Computed values

gaseous SiH2(nPr), name: dihydrido(propyl)silicon by ωB97M-V//ωB97X-D3(BJ) (remark: not checked against measurements) -> vertical IP 7.85 eV, adiabatic IP 6.78 eV, vertical electron affinity 0.72 eV, anion VDE 1.75 eV
the gas-phase reaction AgCl(OH2) → AgCl + H2O by a collision-limit estimate on ωB97M(2)//PBE0-D3(BJ) (remark: not checked against measurements) -> log₁₀ of the upper-bound high-pressure-limit rate coefficient in s⁻¹ at 200 °C 7.9, log₁₀ of the upper-bound high-pressure-limit rate coefficient in s⁻¹ at 300 °C 9.4, log₁₀ of the upper-bound high-pressure-limit rate coefficient in s⁻¹ at 400 °C 10.4
amorphous In-Ga-Zn oxide (In:Ga:Zn = 4:1:1), Ga atom (neighbours O at 1.85, 1.86, 1.93 and 2.24 Å; H at 1.69 Å; nearest metal In at 3.08 Å; 1.69 Å from the defect) at an O vacancy holding one H (charge +1; as H on metal; the missing O was bonded to 2 In and 2 Ga; nearest metals Ga at 1.8 Å, Ga at 2.0 Å, In at 2.3 Å, In at 2.4 Å and Ga at 3.4 Å) by HSE06 ΔSCF on r2SCAN geometries (remark: not checked against measurements; a learned potential made the glass; without the cell's charged background, about 0.2 eV higher per unit of positive charge) -> Ga 2p chemical shift in binding energy, referenced to the average of all Ga sites in the defect-free film 0.55 eV
baddeleyite-type HfO2, F(O)-F(O), charge -1, spin 1/2, on the O site with 3 Hf at a mean 2.08 Å and the O site with 3 Hf at a mean 2.08 Å, about C1 symmetry, nucleus: F with 2 Hf at 2.16 to 2.17 Å, 1 F at 2.28 Å and 2 O at 2.44 to 2.47 Å, part of the defect, 2.96 Å from the atom with the most spin by r2SCAN on HSE06 geometries (remark: in a test radical the isotropic part was over 25% off the all-electron value) -> isotropic part of the fluorine-19 hyperfine coupling 26.8 MHz, axial component b of the fluorine-19 hyperfine interaction (A∥ = a_iso + 2b) 6.66 MHz
β-Si3N4(0001) with 6.0 NH2/nm² and 6.0 NH/nm², band of the antisymmetric N-H stretch of weakly hydrogen-bonded NH2 bonded to Si (7 modes per cell) at the reacting site before the step N-H* + MoCl5 → N-MoCl4* + HCl, cell covering 1.5 square nanometres by DFT-PBEsol (remark: not checked against measurements; rough, from few k-points) -> total in-plane IR intensity per cell (both components added) 250 km/mol
Ag in place of one Ti atom 4.2 Å below the Al-terminated γ-TiAl(110) surface, indices of the four-atom cell by rev-vdW-DF2 -> perpendicular height of silver measured from the outermost atoms of the clean surface -4.09 Å, off-site displacement of Ag 0.06 Å, distance between Ag and the closest Ti atom 2.81 Å, distance between Ag and the closest Al atom 2.83 Å, Bader charge of the silver atom -1.21 e, maximal displacement magnitude among host atoms 0.09 Å
clean Cu(111), C atom (bonded to 3 F and C; one of 2 alike) of intact adsorbed hexafluoroacetylacetone (enol), 1.14 nm⁻² coverage by r2SCAN on r2SCAN+rVV10 geometries -> ground-state partial charge on C from Bader analysis 1.81 e, final-state Bader charge of C, including the core-hole charge 0.82 e, increase in the adsorbate's Bader electron population with the core hole (an overestimate of the charge transfer) 0.62, initial-state C 1s CLS range over like atoms (max − min) 0.28 eV
gaseous MnO2, name: manganese dioxide by ωB97M-V//ωB97X-D3(BJ) (remark: a ground state's spin is unsure; spin-contaminated) -> change in cation energy upon geometry optimization from the neutral structure -0.19 eV
clean Ru(0001), reaction HfCl4 → HfCl3* + Cl* at a full inhibitor layer of 3-hexyne (bound by hexyne → C6H9* + ½ H2; 3.2 per nm²), less one molecule per cell,, supercell area 1.57 nm², p_gas = 10 Pa by transition-state theory on r2SCAN+rVV10 (remark: not checked against measurements; from a constrained structure, not a true saddle; the top may be a constrained point on the way into the layer; with estimated vibrations) -> Arrhenius activation energy referenced to the adsorbed state at 250 °C 0.09 eV, log10(A / s⁻¹) for the reaction from the adsorbed state at 250 °C 13.0, log10 of the first-order rate constant for reaction of the adsorbed species, in s⁻¹, at 250 °C 12.1, log10 of the reverse rate constant in s⁻¹ at 250 °C 2.6, base-10 logarithm of the per-site forward rate in s⁻¹ at 250 °C, assuming no reverse reaction 2.8
amorphous InGaZnO4 with a low mass density of 5.53 g cm⁻³, Zn atom (with a share of the trapped electrons; neighbours O at 1.94, 1.99 and 1.99 Å; nearest metal Ga at 2.55 Å; 1.75 Å from the defect) at an O vacancy (charge 0; the missing O was bonded to 1 In, 1 Ga and 2 Zn; nearest metals Ga at 1.6 Å, Zn at 1.8 Å, In at 2.2 Å, Zn at 2.6 Å and Ga at 3.5 Å) by DFT-r2SCAN (remark: such values missed their lab check; a learned potential made the glass) -> QCC C_Q for Zn-67 7.3 MHz, quadrupole asymmetry parameter η 0.76
Co(CH2CHCH) adsorbed on CoAl(110) exposing both Al and Co atoms by rev-vdW-DF2 -> q_Bader(ads) -1.18 e, ΔΦ upon adsorption (1 adsorbate per 0.91 nm²) -0.54 eV, top harmonic vibrational frequency of the adsorbed species 3059 cm-1
bare W(110), MoCl5 adsorbed on a full inhibitor layer of ethanol (bound by EtOH → C2H5O* + ½ H2; 6.7 per nm²), 1.48 nm² cell by optB88-vdW//r2SCAN+rVV10 (remark: not checked against measurements; the adsorbed precursor is ionized, so this holds only at about one per cell) -> ΔE_ads for the molecularly adsorbed state (negative = stable) -1.95 eV
gaseous AlCl by ωB97M-V//PBE0-D3(BJ) -> ground-state spin multiplicity 1
amorphous hydrogenated silicon with 10 at.% hydrogen content (simulated as H12Si108), reaction Si-H + HF → Si-F + H2 of one molecule with one Si-H bond, one typical site, bond length 1.5 Å, first shell of attacked Si: H 1.50 Å, Si 2.35 Å, Si 2.36 Å, Si 2.36 Å, first shell of leaving H: 1 Si by rev-vdW-DF2 on r2SCAN+rVV10 geometries (remark: barely checked against measurements; a learned potential made the glass; probably about 0.2 eV too low, to judge by coupled cluster on molecules) -> activation energy Ea from the lowest-energy pre-reaction state at the bond 1.46 eV
Si(100)-(2×1) surface with all dimers doubly occupied by Br (one per dimer atom), one impact of a neutral 25 eV Ar atom, incident along the normal, on a line that passes 0.93 Å from Br 2.1 Å above the top and 0.70 Å from Si at the top, slab at 0 K by DFT-r2SCAN (remark: not checked against measurements; one trajectory, not a mean) -> energy of the relaxed post-impact slab and all outgoing species at rest, relative to the initial slab plus the isolated projectile 6.13 eV
gas-phase dissociative electron attachment e⁻ + ZnEt(OSiMe3) → Zn(OSiMe3) + C2H5⁻ by B2GP-PLYP-D3(BJ)//ωB97X-D3(BJ) (remark: not checked against measurements) -> thermodynamic threshold energy at 0 K 3.28 eV
clean Ag(111), ordered monolayer of the carboxylic acid C9H18O2 (R-COOH → RCOO* + ½ H2, R = octyl) by BEEF-vdW on rev-vdW-DF2 geometries (remark: not checked against measurements; a small difference, which magnifies errors) -> reaction energy ΔEr per molecule inserted into the monolayer (from 3.97 to 4.63 molecules/nm², negative if downhill) 0.0 eV, reaction energy ΔEr per molecule inserted into the monolayer (from 4.63 to 5.56 molecules/nm², negative if downhill) 0.0 eV
Al(CH3)F2 adsorbed on IrAl(110) exposing both Al and Ir atoms by detailed balance with unit sticking on RPBE//rev-vdW-DF2 (remark: the same calculation in rev-vdW-DF2 missed its lab check on binding energies) -> lg(k_des/s⁻¹) at T = 200 °C 4.7, lg(k_des/s⁻¹) at T = 300 °C 7.0, lg(k_des/s⁻¹) at T = 400 °C 8.5
the transition state of the gas-phase reaction Hf(CH3O)(MeCp)2(CH3) + Si(OH)(NH2)3 → Hf(OSi(NH2)3)(MeCp)2(CH3) + CH3OH, singlet path; second reactant: a molecular model of a silanol on nitride; surface modeled: silicon nitride by ωB97X-D3(BJ) -> incipient H–O bond distance 1.21 Å, Mayer's bond order for the nascent hydrogen-oxygen bond 0.41
gas-phase reaction CoCp(CO) + Si(NH2)4 → CoH(NHSi(NH2)3)Cp(CO), second reactant: a molecular model of an amino group; surface modeled: silicon nitride by ωB97M-V//ωB97X-D3(BJ) (remark: not checked against measurements) -> activation enthalpy ΔH‡ at 298 K for the triplet pathway from isolated reactants 127.6 kJ/mol
Si2N2O (Cmc21), Sb on Si's site, charge 0, spin 1/2, about C1 symmetry, nucleus: Si with 1 O at 1.60 Å and 3 N at 1.69 to 1.75 Å, 3.07 Å from the atom with the most spin by r2SCAN on HSE06 geometries -> ∫(ρ↑ − ρ↓) dV over the atom's Voronoi cell 0.009 electrons
an isolated pair of neutral N and Au atoms, lowest electronic state found, relative to the separate atoms by scalar-relativistic r2SCAN (remark: not checked against measurements) -> V(r = 1.1 Å) 30.30 eV, V(r = 1.2 Å) 16.68 eV, V(r = 1.3 Å) 8.328 eV, V(r = 1.4 Å) 3.311 eV, V(r = 1.5 Å) 0.402 eV, V(r = 1.6 Å) -1.190 eV
SiO2 in non-crystalline form, one NO molecule, guest stationary in the most stable position of one cell, its centre 2.96 Å from the nearest atom of the empty glass, nearest guest–host pair N–O at 2.77 Å by r2SCAN+rVV10 (remark: a learned potential made the glass; the search can miss sites where the gas takes an electron or reacts) -> q_Bader(molecule) -0.02 e, retained fraction of the free molecule's spin moment, m/m_free 0.99, guest molecule bond length 1.165 Å, maximum displacement d_max of any glass atom 0.04 Å, distortion energy of the glass matrix 0.00 eV
Si-F cleavage by H2O(l) in Si(OH)3-F, +3 explicit H2O, pure H2O, associative by ωB97M-V/SMD//B3LYP-D4 (remark: this method missed its lab check) -> Gibbs free energy barrier at 25 °C (largest rise from the reactants or any preceding minimum) 76.1 kJ/mol, decadic logarithm of the Eyring–Polanyi rate per bond in s⁻¹ at 25 °C in neat water -0.5